DFT results

* Hf3InC [Pm-3m, no. 221]: DFT (r2SCAN) ΔEf -0.55 eV atom⁻¹